First-principles data

## Li₂Ti₂WOF₁₄ in Cc
r²SCAN+rVV10 results
volume: 12 Å³/atom

## Hg3TaF6 in P-31m
r²SCAN+rVV10 results
crystallographic density D_x: 9.08 g/cm3
formation energy ΔE_cp relative to the most competing phases: -30 meV per atom
cohesion energy: 4.02 eV per atom
DOS(E_F): 0.08 per eV per atom